Simulation summary

crystal, symmetry, method, result
Ag2AlInSe6Zn2, "P1, No. 1", r²SCAN, average distance from Al to its 4 nearest neighbors 2.414 angstrom
Al2Bi2GaInP2, "Amm2, No. 38", r²SCAN, average distance from Al to its 4 nearest neighbors 2.571 angstrom
AlBaGaSe4, "Ama2, No. 40", r²SCAN, average distance from Al to its 4 nearest neighbors 2.404 angstrom
AlAs2GaIn2PSb, "Pm, No. 6", r²SCAN, average distance from Al to its 4 nearest neighbors 2.520 angstrom; average distance from In to its 4 nearest neighbors 2.652 angstrom
Al3InSe3Te, "Cm, No. 8", r2SCAN+D3(BJ), average distance from Al to its 4 nearest neighbors 2.519 angstrom
Al2AsGa2Sb3, "Pmm2, No. 25", HSE06, average distance from Al to its 4 nearest neighbors 2.617 angstrom
AlGaInP4Sb, "Pm, No. 6", r²SCAN, average distance from Al to its 4 nearest neighbors 2.435 angstrom; average distance from Sb to its 4 nearest neighbors 2.657 angstrom
AlB2N4Sc, "Pm, No. 6", r²SCAN, average distance from Al to its 4 nearest neighbors 1.915 angstrom; average distance from B to its 4 nearest neighbors 1.640 angstrom